intermetallic RbGdPt6Be2 in P6/mmm / r2SCAN meta-GGA / bulk elastic modulus 54 GPa
FeZr2O5 (iron zirconium oxide) in Cmcm / DFT (PBE) / net magnetic moment μ 0.00 μ_B/atom